Computed values

Calculations on monoclinic Ti3Ca2O8 [C2/m] with DFT (r2SCAN) yield a lattice thermal conductivity in its best direction at 300 K by the Boltzmann equation in r2SCAN of 3.66 W/(m K). With DFT (r2SCAN), we obtain for tetragonal CdBeGe2P4 [I-4] a lattice thermal conductivity in its best direction at 300 K by the Boltzmann equation in r2SCAN of 21.34 W/(m K). Calculations on La6WO12 [R-3] with DFT (r2SCAN) yield a lattice thermal conductivity in its best direction at 300 K by the Boltzmann equation in r2SCAN of 4.32 W/(m K). Calculations on Mg2InSbO6 [R3] with DFT (r2SCAN) yield a lattice thermal conductivity in its best direction at 300 K by the Boltzmann equation in r2SCAN of 12.32 W/(m K). With DFT (r2SCAN), we obtain for spinel cadmium indium oxide [Fd-3m] a lattice thermal conductivity in its best direction at 300 K by the Boltzmann equation in r2SCAN of 16.59 W/(m K). Calculations on Al2AsP [R3m] with DFT (r2SCAN) yield a lattice thermal conductivity in its best direction at 300 K by the Boltzmann equation in r2SCAN of 69.30 W/(m K). With DFT (r2SCAN), we obtain for magnesium metasilicate post-perovskite [Cmcm] a lattice thermal conductivity in its best direction at 300 K by the Boltzmann equation in r2SCAN of 25.45 W/(m K). With DFT (r2SCAN), we obtain for tetragonal ordered MgSe0.5S0.5 [P-4m2] a lattice thermal conductivity in its best direction at 300 K by the Boltzmann equation in r2SCAN of 22.08 W/(m K) and a rise in the lattice thermal conductivity in r2SCAN at 300 K with one isotope of each element of 7.1 %. Calculations on orthorhombic W2BaO6 [Cmcm] (temperature: 300) with DFT (r2SCAN) (remark: without scattering by electrons; metallic, and in good metals electrons carry most of the heat; the lattice part leaves out scattering by electrons, so may be too high) yield a lattice thermal conductivity in its best direction at 300 K by the Boltzmann equation in r2SCAN of 16.06 W/(m K), a mean lattice thermal conductivity with one isotope of each element at 300 K by the Boltzmann equation in r2SCAN of 9.65 W/(m K), a lattice thermal conductivity along a at 300 K by the Boltzmann equation in r2SCAN of 5.73 W/(m K), a lattice thermal conductivity along b at 300 K by the Boltzmann equation in r2SCAN of 6.89 W/(m K) and a lattice thermal conductivity along c at 300 K by the Boltzmann equation in r2SCAN of 16.06 W/(m K). Calculations on monoclinic InZnAgTe3 [Cm] with DFT (r2SCAN) yield a lattice thermal conductivity in its best direction at 300 K by the Boltzmann equation in r2SCAN of 2.84 W/(m K) and a rise in the lattice thermal conductivity in r2SCAN at 300 K with one isotope of each element of 0.61 %. Calculations on ilmenite NaSbO3 [R-3] with r2SCAN+rVV10 yield a lattice thermal conductivity in its best direction at 300 K by the Boltzmann equation in r2SCAN of 12.72 W/(m K). Calculations on Na3Cu3P2 [R-3m] with DFT (r2SCAN) yield a lattice thermal conductivity in its best direction at 300 K by the Boltzmann equation in r2SCAN of 1.55 W/(m K).